First-principles data

formula, symmetry, case, theory, remark, result
gaseous CrO2Cl2, -, -, PBE0-D3(BJ), -, dipole moment μ 0.69 D; orbital energy of the HOMO -9.80 eV; calculated HOMO-LUMO separation 4.83 eV; ZPVE 27.3 kJ mol⁻¹; S° at T = 298 K 326 J/(mol K); calculated harmonic wavenumber of the strongest IR absorption band 1132 1/cm
Al4Ca, I4/mmm, "interstitial Al, in an open site, not as a dumbbell, lowest such form found", PBEsol + dilute-defect thermodynamics, not checked against measurements, Arrhenius formation energy at 300 °C at exact stoichiometry 1.65 eV; Arrhenius formation energy at 300 °C in Al-rich material (0.2 at.% excess Al) 1.54 eV; Arrhenius formation energy at 300 °C in Ca-rich material (0.2 at.% excess Ca) 2.16 eV
one Pt atom on free-standing monolayer 1T-PtSe2 with one Pt vacancy, -, where it lands from above, r²SCAN+rVV10, -, net Bader charge of Pt -0.08 e; Hirshfeld magnetic moment of Pt 0.00 Bohr magnetons; total spin magnetic moment 0 Bohr magnetons; minimum Pt–Se separation 2.33 Å
Al2O3 in the amorphous state, -, "one Ne atom, deepest energy well in a single cell, centered 2.51 Å from the closest atom of the undisturbed matrix, with a closest contact of 2.60 Å between Ne and O", r²SCAN+rVV10, not checked against measurements; a learned potential made the glass, "solution energy (relative to the free gas, negative if bound) 0.14 eV; ΔZPE of dissolution 0.03 eV"
"amorphous WO3 with an OH density of 4.1 nm⁻², as a model of native W oxide", -, "MoCl5 adsorbed on a full inhibitor layer of butylphosphonic acid (bound by BuPO3H2 + OH* → PC4H10O3* + H2O; 1.4 per nm²), cell footprint 1.46 nm²", transition-state theory on r²SCAN+rVV10, not checked against measurements; one patch of a glass that a learned potential made; with estimated vibrations, "Arrhenius activation energy Ea,des for desorption of the intact molecule, T = 400 °C 0.86 eV; log10 of the prefactor of molecular desorption in s⁻¹ at 400 °C 17.3; log10 of the rate coefficient for molecular desorption in s⁻¹ at 250 °C 9.0; log10 of the rate coefficient for molecular desorption in s⁻¹ at 400 °C 10.9; log10 of the rate coefficient for molecular desorption in s⁻¹ at 550 °C 12.0"
isolated Zn adatom on one pseudomorphic Zn layer grown on Cu(100), -, -, transition-state theory on PBEsol with r²SCAN+rVV10's prefactor, "not checked against measurements; the added element's arrangement is assumed; the prefactor is assumed, and may be tenfold off", exchange rate per path with a surface atom at 25 °C 8.3e+09 s⁻¹; exchange rate per path with a surface atom at 100 °C 2.9e+10 s⁻¹; exchange rate per path with a surface atom at 250 °C 1.2e+11 s⁻¹
"scission of a ring bond in cyclo[C(CH3)(O)CHCHCHCH]*, yielding CH3C(O)CHCHCHCH*, on Ru(0001)", -, -, harmonic transition-state theory on optB88-vdW//rev-vdW-DF2, the same calculation in rev-vdW-DF2 missed its lab check on barriers, "log10 kf(200 °C) in s⁻¹ 6.2; log10 kf(300 °C) in s⁻¹ 7.4; log10 kf(400 °C) in s⁻¹ 8.3; log10 kb(300 °C) in s⁻¹, backward reaction 2.0"
the gas-phase dissociation 1-C4F8 → CF3CF2CFCF + F, -, parent molecule: octafluoro-1-butene, PBE0-D3(BJ)//ωB97X-D3(BJ), not checked against measurements, "bond strength (BDE, 0 K) 5.33 eV"